Calculated properties

Cd2GeS4 (I-42m) by hybrid DFT (HSE06) => CBM effective mass 0.24 m_0
Pt-Ni compound Pt₅Ni₂ (I4/mmm) by DFT (PBEsol) => mean atomic volume 13.8 Å³/atom
Mo-Ir-Pt-Al compound Mo₃IrPtAl₃ (P3), P3-ordered, unlike-pair fraction 50% by DFT (PBEsol) => mean atomic volume 14.8 Å³/atom
Ba-Ir-Au-Zn compound Ba₄Ir₂AuZn (P6̄m2) by SevenNet-0 (machine-learned potential) => mean atomic volume 39.4 Å³/atom
gold lead antimonide (AuPbSb) (F4̄3m) by DFT (r2SCAN) => bulk modulus K 68 GPa
Hg₂Cd₂S₃Se (Pmm2) by DFT (r2SCAN) => absorption edge at α = 10 μm⁻¹ 2.210 eV, spectral reflectance at 589 nm 23.91 %, index of refraction at 589 nm 2.839, imaginary refractive index (589 nm) 0.431, index of refraction at 193 nm 2.022, imaginary refractive index (193 nm) 1.580
potassium gold arsenide (KAu₂As) (Cmcm) by PET-MAD-S 1.6+D3(BJ) (machine-learned potential) => bulk modulus K 29 GPa
PuBr₃ (plutonium tribromide), free-standing 2D crystal by DFT (PBEsol) (remark: doubtful) => average DOS within approximately ±0.2 eV of the Fermi level 2.159 states/eV per atom, spin polarization P close to the Fermi level 100 %
ScAgHfSe4 (Imma) by revPBE0 => theoretical E_g (direct) 1.835 eV
Sr-Cd-Ga compound Sr₄Cd₃Ga (Pmm2) by PET-MAD-S 1.6 (machine-learned potential) => bulk modulus K 25 GPa
Ge₂Si (P6₃/mmc), at the lattice parameters of Ni₂Si by WC => theoretical energy band gap 0.00 eV
ZrS₃ (zirconium trisulfide) (Cmcm) by SevenNet-l3i5+D3(BJ) (machine-learned potential) => mean atomic volume 20.7 Å³/atom
strontium nickel palladium silicide (SrNiPdSi) (P6̄m2) by DFT (PBEsol) => mean atomic volume 19.4 Å³/atom
Sr2Pd4As3 (I-4m2), at 6 GPa by DFT (PBEsol) => mean atomic volume 19.2 Å³/atom
Mn₆C₂O (P4̄2₁m) by DFT (PBEsol) => lowest ω_opt(Γ) (< 0 if imaginary) -74.77 cm^-1
Mo6PtNi2 (P-3m1) by PET-OMat-S (machine-learned potential) (remark: without LO-TO splitting) => maximum zone-center phonon frequency (no LO-TO splitting) 242 cm^-1
rock-salt cobalt(II) oxide (Fm3̄m), biaxial ε_∥ = +0.8%, (110) plane by LAK (remark: not the ground state) => average DOS within approximately ±0.2 eV of the Fermi level 1.693 states/eV per atom, average v_F 0.926 10⁵ m/s, spin polarization P close to the Fermi level -99.96 %, maximum local spin moment 2.701 Bohr magnetons; vs experiment: unstrained CoO (NaCl type, Fm-3m): ordered moment 3.8 μB (for Co, extrapolated to 0 K)
Cd₄Hg₃S₂Se₅ (R3m) by DFT (PBEsol) => mean atomic volume 21.9 Å³/atom
CaMnPH (P63mc) by DFT (r2SCAN) (remark: not the ground state; doubtful: it relaxed to a cell whose proportions differ from the given one's by over 8%) => net magnetic moment μ 1.25 μ_B/atom
VSeS (R-3m), on the lattice of TaSeS by PBEsol+DMFT => highest long-lived on-site d-electron moment in the paramagnetic (PM) phase 0.697 Bohr magnetons, largest instantaneous d-electron local moment 1.933 Bohr magnetons, quasiparticle mass enhancement 1/Z 1.632
rhodium tin telluride (RhSnTe) (P2₁/c), biaxial ε_∥ = +3%, (010) plane by r²SCANh => theoretical E_g (direct) 0.849 eV
Sr2TeSeV4O16 (C2/m), +1.5% uniaxial strain along [100] by MACE-MPA-0+D3(BJ) (machine-learned potential) => energy difference ΔE with respect to the unstrained lattice 0.525 meV atom⁻¹, uniaxial stress σ (positive in tension) 0.744 GPa
C₄F₆ (R3̄m), under an applied pressure of 1.5 GPa by rVV10 (remark: doubtful) => reciprocal of the direction-averaged inverse hole effective mass 7.533 m_0
Co-Ni-Zn compound CoNi₂Zn (P4/mmm) by DFT (PBEsol) => lowest ω_opt(Γ) (< 0 if imaginary) 168.4 cm^-1
KGaGeO₄ (I4̄), I4̄-ordered, unlike-pair fraction 100% by DFT (PBEsol) => mean atomic volume 16.0 Å³/atom
Sc-Ti-Rh-In compound Sc₃Ti₃Rh₄In₆ (Amm2) by vdW-DF-C09 => average DOS within approximately ±0.4 eV of the Fermi level 0.639 states/eV per atom
scandium iridium cobalt germanide (ScIrCoGe) (F4̄3m), under an applied pressure of 10 GPa by DFT (PBEsol) => mean atomic volume 13.3 Å³/atom
Ge₂SnS₂Te (P3m1) by PET-MAD-S 1.6 (machine-learned potential) => stiffness matrix element C44 28.65 GPa, Poisson's ratio (Hill) 0.226, longitudinal acoustic velocity (polycrystalline average) 3.270 km s⁻¹, transverse sound velocity v_t of the polycrystalline aggregate 1.947 km s⁻¹, elastic Debye temperature θ_D 218.8 K
Mg-Zn-Al compound Mg₂ZnAl (P4mm) by PET-OMat-S (machine-learned potential) => bulk modulus K 45 GPa
RbAlSe₂O₈ (P3̄m1), under an applied pressure of 4 GPa by mBJ (remark: doubtful) => reciprocal of the direction-averaged inverse hole effective mass 2.496 m_0
Ta-W-Ru compound TaW₆Ru (P4/mmm) by rev-vdW-DF2 => average DOS within approximately ±0.2 eV of the Fermi level 0.719 states/eV per atom
NaMgSbI₆ (P312) by DFT-LDA => reciprocal of the direction-averaged inverse hole effective mass 1.174 m_0